DFT results

compound  space group  case  functional  remark  specific surface energy [J/m^2]
ScRhSi3  Cmmm  (100) surface, 7.8 Å film  r2SCAN+rVV10  doubtful: it includes the strain energy of another functional's geometry  1.71
(11$\bar{2}$0)-oriented Rh$_{3}$NiAl$_{6}$ surface  #156  film thickness 8.2 Å  vdW-DF2  doubtful: it includes the strain energy of another functional's geometry  1.16